Calculations on MgB<sub>2</sub>C<sub>6</sub> (P2<sub>1</sub>/c, #14) (element: C) with r²SCAN yield an avg. screening shift (C 1s) of -0.22 eV.